With ωB97M-V//r²SCAN+rVV10, we obtain for the ligand transfer F* + SiCl(CH3)3 → Cl* + SiF(CH3)3, which hands Cl to a top Zn atom (originally bonded to 5 F) on (110) facet of ZnF$_2$ (cell area 1.65 nm²) (remark: r2SCAN+rVV10 missed its lab check on barriers) an activation barrier (from the adsorbed state) of 0.89 eV, a transition-state energy (relative to the separated reactants) of -0.16 eV and a reverse barrier (from the adsorbed products) of 1.03 eV.